InGaZnO4 in the amorphous state, O atom (neighbours Zn at 2.00 Å (which has 4 O), In at 2.10 Å (5 O), Ga at 2.16 Å (5 O), In at 2.19 Å (5 O); 2.13 Å from the defect) at an O vacancy holding one H (charge +1; as H on metal; the missing O was bonded to 1 In, 2 Ga and 1 Zn; nearest metals Ga at 1.8 Å, Zn at 2.1 Å, In at 2.3 Å, Ga at 2.3 Å and Ga at 3.4 Å) | r²SCAN (remark: such values missed their lab check; a learned potential made the glass) | ¹⁷O quadrupole coupling C_Q (eQV_zz/h): -2.10 MHz | asymmetry ηQ of the quadrupole coupling tensor: 0.78